Computed values

At the RPBE//rev-vdW-DF2 level, the reaction of adsorbed HF with adsorbed O to form adsorbed OH and adsorbed F on ruthenium (0001) (remark: not checked against measurements) shows a reaction energy with each species adsorbed separately of 0.10 eV.
At the PBE0-D3(BJ) on r²SCAN+rVV10 geometries level, the reaction Si-F + HBr → Si-Br + HF of one molecule with one Si-F bond in F-doped silicon oxide (SiOF) with 7 at.% F (amorphous Si₃₆F₈O₆₈ model) (at one 1.58 Å bond picked for a low transition state, with the attacked Si bonded to 1 F and 3 O, and the leaving F to 1 Si) (remark: the same calculation in r2SCAN+rVV10 missed its lab check on reaction energies; the glass is a bond-switching model) shows a reaction energy ΔE (from the isolated molecule and bare glass, byproduct released as gas, negative if favorable) of 0.37 eV.
At the PBE0-D3(BJ) on r²SCAN+rVV10 geometries level, the reaction Si-H + HF → Si-F + H2 of one molecule with one Si-H bond in amorphous Si:H at 10 at.% H concentration (cell composition H₁₂Si₁₀₈) (at one 1.49 Å bond picked for a low transition state, with the attacked Si bonded to H at 1.49, H at 1.49, Si at 2.30 and Si at 2.30 Å, and the leaving H to Si at 1.49 Å, the 2nd of 2 such) (remark: the same calculation in r2SCAN+rVV10 missed its lab check on reaction energies; a learned potential made the glass; some cells of the glass have a lower form) shows a reaction energy ΔE (from the isolated molecule and bare glass, byproduct released as gas, negative if favorable) of -0.78 eV.
According to r²SCAN+rVV10, the reaction Mo(CO)6 → Mo(CO)6* (between the inhibitors) at a full inhibitor layer of (dimethylamino)trimethylsilane (bound by SiMe3(NMe2) → SiC5H14N* + ½ H2; 2.0 per nm²) on clean Mo(110) surface (1.54 nm² cell) (remark: not checked against measurements; other bonds change too; the inhibitors move aside, over an unknown barrier) has an energy change of reaction from isolated reactants to adsorbed products of -3.72 eV.
At the rev-vdW-DF2 level, the loss of one Cl atom from adsorbed WOCl₄ to the W(110) surface, leaving WOCl₃* and Cl* (remark: this method puts whole depositions too far uphill) shows a reaction energy with each species adsorbed separately of -1.22 eV.
At the rev-vdW-DF2 level, splitting of CH₂NC* into co-products CH₂* and CN* on the (111) face of copper (remark: not checked against measurements) shows a reaction energy with each species adsorbed separately of 0.34 eV.
According to r²SCAN+rVV10//rev-vdW-DF2, Ta(CH₃)₃Cl* + Al(CH₃)₂Cl₂* -> Ta(CH₃)₄Cl* + Al(CH₃)Cl₂* on Al-terminated Al₃Ta (110) (remark: this method puts whole depositions too far uphill) has a reaction energy with each species adsorbed separately of 0.30 eV.
At the optB88-vdW//rev-vdW-DF2 level, the reaction Hf(N(CH3)2)4(NH)* → Hf(N(CH3)2)4* + NH* on Hf/N-terminated HfN(100) (remark: this method puts whole depositions too far uphill; the program warned about an electronic state) shows a reaction energy with each species adsorbed separately of 1.78 eV.
According to optB88-vdW//rev-vdW-DF2, COH_ads → CO_ads + H_ads on silicon-terminated TiSi₂(111) with the C54 structure (remark: not checked against measurements) has a reaction energy with each species adsorbed separately of -1.15 eV.
According to RPBE//r²SCAN+rVV10, the reaction N-AlMeCl* + NH2 → N-AlCl(CH2)* + NH3 (hydrogen abstraction by a radical; following N-H* + AlMe2Cl → N-AlMeCl* + CH4; the grafted Al is bonded to one N and one NH2 of the surface) on AlN(10-10), with one NH2 on each top Al and one H on each top N (0.93 nm² cell) (remark: not checked against measurements) has an E(separated products) − E(separated reactants) of -0.50 eV, a reaction energy ΔE from non-interacting reactants to adsorbed products, desorption not included of -0.52 eV and a volatile by-product desorption energy of 0.02 eV.
According to optB88-vdW//r²SCAN+rVV10, the reaction [C5H7O2]* + MoCl5 → Cl* + [C5H7O2]MoCl4 at a full inhibitor layer of acetylacetone (enol) (bound by Hacac + NH2* → C5H7O2* + NH3; 3.4 per nm²) on amorphous Si₃N₄ surface with 4.3 NH₂ nm⁻² and 4.3 NH nm⁻² (1.16 nm² cell) (remark: not checked against measurements; its edge-sharing tetrahedra may be unusually reactive; one patch of a glass that a learned potential made; the slab has a lower form) has an energy change of reaction from isolated reactants to adsorbed products of -0.26 eV and a ΔE, separated reactants → separated products of -0.54 eV.
According to optB88-vdW//rev-vdW-DF2, loss of one H atom from adsorbed CH₃CH(CH₃)N to the surface, forming CH₃C(CH₃)N* and H*, on Si-terminated NiSi₂(111) (remark: not checked against measurements) has a reaction energy with each species adsorbed separately of -0.27 eV.
At the PBE0-D3(BJ) on r²SCAN+rVV10 geometries level, the reaction Ga-O + H2O → Ga-OH + H-O of one molecule with one Ga-O bond in vitreous Ga₂O₃ (at one 1.93 Å bond picked for a low transition state, with the attacked Ga bonded to 4 O, and the leaving O to 3 Ga at angles of 93° and 137° to the bond) (remark: the same calculation in r2SCAN+rVV10 missed its lab check on reaction energies; a learned potential made the glass; other bonds change too; the search is unsure in glasses with a metal; the molecule falls apart with no barrier) shows an energy of the product minus that of the free molecule plus the empty glass of -0.87 eV.
At the rev-vdW-DF2 level, the splitting of adsorbed CH₃N into adsorbed CH₂N and one hydrogen adatom on the silicon-terminated (10-11) plane of hexagonal MoSi₂ (remark: not checked against measurements) shows a reaction energy with each species adsorbed separately of 0.25 eV.
According to optB88-vdW//rev-vdW-DF2, the surface reaction C5H5* + O* → cyclo[CCHCHCHCH]* + OH* over Rh(111) (remark: not checked against measurements) has a reaction energy with each species adsorbed separately of 1.00 eV.
According to rev-vdW-DF2, the reaction Ti(CH3CH(CH3)O)4* → Ti(CH3CH(CH3)O)3* + CH3CH(CH3)O* on N/Ti-terminated TiN(100) (remark: this method puts whole depositions too far uphill) has a reaction energy with each species adsorbed separately of 1.26 eV.
According to rev-vdW-DF2//r²SCAN+rVV10, the reaction O-H* + O-TaCl4* → (O)2TaCl3* + HCl (later ligand exchange; following O-H* + TaCl5 → O-TaCl4* + HCl; the grafted Ta is bonded to one O and one OH of the surface) on amorphous SiO₂ with 4.1 OH/nm² (1.45 nm² cell) (remark: not checked against measurements; one patch of a glass that a learned potential made) has a ΔE to the non-interacting products (reaction energy) of 0.75 eV, a reaction energy to the separated products at the best site found of 0.61 eV, a surface reaction energy excluding product desorption of 0.38 eV and an energy of desorption of the gaseous product of 0.37 eV.
At the PBE0-D3(BJ) on r²SCAN+rVV10 geometries level, the reaction B-N + NH3 → B-NH2 + H-N of one molecule with one B-N bond in SiBCN (amorphous, 8 at% H, model formula Si₂₈B₂₄N₅₄C₈H₁₀) (at one 1.45 Å bond picked as typical, with the attacked B bonded to 2 N and 1 C, and the leaving N to 1 B and 2 Si at angles of 104° and 116° to the bond) (remark: the same calculation in r2SCAN+rVV10 missed its lab check on reaction energies; the glass is a bond-switching model; other bonds change too; this glass's gap and easiest reactions may be those of defects; the attacked bond doesn't fully break) shows an energy of the product minus that of the free molecule plus the empty glass of 0.04 eV.
At the rev-vdW-DF2//r²SCAN+rVV10 level, the reaction O-H* + MoCl5 → O-MoCl4* + HCl at a full inhibitor layer of (dimethylamino)trimethylsilane (bound by SiMe3(NMe2) + H* → SiC3H9* + C2H7N; 2.7 per nm²), less one molecule per cell, on amorphous WO3 with 4.1 OH per nm² (a model of tungsten's native oxide) (1.46 nm² cell) (remark: not checked against measurements; a product has no bond to the surface, and might desorb; a surface atom is drawn up, over an unknown barrier; may be too low, as electrons probably enter the slab's coarsely sampled conduction band; one patch of a glass that a learned potential made) shows an energy change of reaction from isolated reactants to adsorbed products of -0.54 eV and a ΔE, separated reactants → separated products of -0.22 eV.
According to r²SCAN+rVV10//rev-vdW-DF2, the reaction Ta((CH3)3CN)(NH2)* → Ta((CH3)3CNH)(NH)* on N-terminated ε-TaN(10-11) (remark: this method puts whole depositions too far uphill) has a reaction energy with each species adsorbed separately of 0.21 eV.
According to HSE06-D3(BJ)//r²SCAN+rVV10, the etch step (*Si)2(*SiH)SiH + H(g) → (*Si)2SiH2 + *SiH• (H• breaking the Si-Si dimer bond) on H-terminated Si(100)-(2×1), one H per dimer atom (1.18 nm² cell) (remark: not checked against measurements) has a product energy with respect to the separated reactants of -1.24 eV.
According to r²SCAN+rVV10//rev-vdW-DF2, the reaction SiHI2* → SiI2* + H* on Ru/Si-terminated CsCl-type RuSi(110) (remark: not checked against measurements) has a reaction energy with each species adsorbed separately of 0.62 eV.
At the ωB97M-V//r²SCAN+rVV10 with a CCSD(T) cluster correction level, the reaction H* + H* → H2(g) (recombinative desorption) at the two atoms of one dimer (Si-H and C-H) on H-covered Si(001)-2×1 (2.36 nm² cell) (remark: not checked against measurements) shows a ΔE to the non-interacting products (reaction energy) of 2.29 eV, a surface reaction energy excluding product desorption of 2.26 eV and an energy of desorption of the gaseous product of 0.03 eV.
According to rev-vdW-DF2//r²SCAN+rVV10, the reaction O-[C4H12NSi]* + MoCl5 → O-MoCl4* + [C4H12NSi]Cl at a full inhibitor layer of bis(dimethylamino)dimethylsilane (bound by SiMe2(NMe2)2 + H* → SiC4H12N* + C2H7N; 1.8 per nm²) on amorphous Al₂O₃ with 7.2 OH/nm² (1.11 nm² cell) (remark: not checked against measurements; one patch of a glass that a learned potential made; other bonds change too; the slab has a lower form) has an energy change of reaction from isolated reactants to adsorbed products of -1.07 eV and a ΔE, separated reactants → separated products of -0.74 eV.